DFT results

* Mo4Co3 [P6/mmm]: HISS density of states within about 0.4 eV of the Fermi level 0.542 states/eV per atom
* TaFeAs [Pnma], neutral Ta vacancy, 24-atom cell: r²SCAN density of states within about 0.4 eV of the Fermi level 0.648 states/eV per atom
* akimotoite (magnesium metasilicate) [R$\bar{3}$], calcium at the magnesium position (Ca$_\text{Mg}$), 1 out of 8: GGA-PBEsol substitution energy 0.16 eV
* sodium silver thallium fluoride (Na$_2$AgTlF$_6$) [R3]: r²SCAN theoretical gap between filled and empty levels 1.312 eV
* V2MoNi [P4/mmm]: HSE volume 13.0 Å³/atom
* CaCl2 [P42/mnm], (101) surface, 10.4 Å film: HSE theoretical smallest direct gap 6.295 eV; vs observed: bulk CaCl2 (Pnnm): band gap = 10.5 eV (single crystal, XPS and quantum yield)
* titanium hafnium niobium oxide (TiHf$_2$NbO$_8$) [Cmm2], neutral niobium-on-hafnium antisite defect (Nb$_\text{Hf}$) (site 1 of 2), 24-atom simulation cell: HISS net spin moment of the cell 1 μB, largest spin moment on one atom 0.752 μB
* gallium aluminum arsenide (Ga$_6$AlAs$_7$) [C2], neutral gallium-on-arsenic antisite defect (Ga$_\text{As}$) (site 1 of 4), 56-atom simulation cell: r²SCAN theoretical widest gap near the Fermi level 0.834 eV, theoretical gap between filled and empty levels 0.000 eV
* Ti$_3$SiO$_8$ [Pm], neutral oxygen-site vacancy (V$_\text{O}$) (site 4 of 8), 24-atom simulation cell: HLE16 theoretical widest gap near the Fermi level 2.861 eV, theoretical gap between filled and empty levels 0.000 eV
* HfSnS2Te2 [P-3m1], neutral Sn vacancy, 24-atom cell: HSEsol density of states within about 0.4 eV of the Fermi level 0.195 states/eV per atom
* Ce-Pt-Zn compound CePtZn [Pnma], (001) surface, 7.9 Å slab: GGA-PBEsol work function 3.19 eV
* Ca-Mg-Zn compound Ca$_2$MgZn$_3$ [P6$_3$/mmc], cadmium at the magnesium position (Cd$_\text{Mg}$), 1 out of 6: GGA-PBEsol substitution energy -0.42 eV
* Zr2AsN [P4/mmm]: r²SCAN density 6.831 g/cm³, mean distance to the nearest neighbour 2.543 Å, mean distance from N to its 6 nearest neighbours 2.545 Å, mean distance from As to its 6 nearest neighbours 2.545 Å
* lanthanum nickel germanide (LaNiGe) [P6$_3$/mmc], (11$\bar{2}$0) surface, 6.2 Å slab: DFT-LDA (remark: doubtful: it includes the strain energy of another functional's geometry) surface energy 1.51 J/m2
* CASN [P2$_1$]: r²SCAN energy of formation -1.53 eV/atom
* InAlS2 [I4/mcm], neutral S vacancy, 32-atom cell: DFT-LDA density of states within about 0.4 eV of the Fermi level 0.149 states/eV per atom